Calculated properties

According to DFT-LDA, the (10-10) surface of cesium hydride (CsH) (#194) (14.9 Å film) has an ionization energy of 2.02 eV.
At the DFT (r2SCAN) level, a (010)-oriented Pb3SeTe2 surface (#15) (20.2 Å film) shows an ionization energy of 4.77 eV.
At the DFT (r2SCAN) level, the (10-10) surface of CaAuSb (P63mc) (4.0 Å film) shows an ionization energy of 3.59 eV.
At the HISS level, a 2D form of Mo4S5Se2Te (remark: doubtful) shows an ionization energy of 5.87 eV.
At the rev-vdW-DF2 level, a sheet of SrGe2As2 (R-3m) (1 layer) shows an ionization energy of 4.55 eV.
At the DFT-LDA level, the (10-10) surface of CsInBr3 (R-3) (9.4 Å film) shows an ionization energy of 5.54 eV.
At the DFT (r2SCAN) level, a (100)-oriented ordered In0.5Ga0.5N surface (#26) (8.3 Å film) shows an ionization energy of 5.49 eV.
At the optB88-vdW level, a 2D form of ordered MoSe1.5Te0.5 (#12) (1 layer) (remark: doubtful) shows an ionization energy of 5.52 eV.